compound, system, functional, remark, vibrational frequency in the harmonic approximation [cm^-1]
bare Si(001)-2×1, "band of the antisymmetric Si-Cl stretch of Cl bonded to Si (one mode per cell) at the reacting site after the step SiCl2(g) → SiCl2* (at the two atoms of one dimer (bare Si and bare Si)), cell covering 2.4 square nanometres", r²SCAN+rVV10, the product may have lower forms, 573